First-principles data

O interstitial in amorphous In-Ga-Zn-O (In:Ga:Zn = 3:1:1), at a site where it rests at charge 0 as a peroxide ion, with O bonded to In at 2.16 Å, In at 2.26 Å, In at 2.42 Å, and O bonded to In at 2.23 Å, In at 2.30 Å, In at 2.35 Å by HSE06 (remark: a learned potential made the glass; not checked against measurements, and a related check on crystals missed; a single hole may be bound too weakly; one site in one model) → (0/-1) level's depth below the conduction band minimum 0.02 eV, (-1/-2) level's depth below the conduction band minimum 0.81 eV, (0/-1) level relative to the valence band maximum 2.27 eV, (-1/-2) level relative to the valence band maximum 1.48 eV
aqueous Si–C hydrolysis by H2O in SiC or SiCO modeled as a Si(OH)2F-CH2SiH3 cluster, in neat water with 3 additional explicit waters, associative route by LC-ωPBE-D3(BJ)/SMD//B3LYP-D4 (remark: this method missed its lab check; the change with temperature is unreliable) → log10(k_Eyring/s⁻¹) per bond at 80 °C in pure water -14.0, log10(k_Eyring/s⁻¹) per bond at 160 °C in pure water -10.7